Calculated properties

Crystal & Symmetry & Theory & Average volume per atom [A^3/atom] \\
\hline
Bi$_5$Sr$_2$Tl$_3$ & Cmmm & DFT (r2SCAN) & 32.2 \\